{"compound": "Si2H6 on defective single-layer MoS2 (unsupported), with 1 in 16 S sites of the top S layer vacant", "system": "coverage 0.72 per nm², intact", "method": "r2SCAN+rVV10", "remark": "at best metastable, as a reacted form is lower in r2SCAN+rVV10", "shortest nonbonded distance from adsorbate Si to surface S [Å]": 3.62, "largest change in Si-Si bond length on adsorption [Å]": 0.005, "largest change in Si-H bond length on adsorption [Å]": 0.002}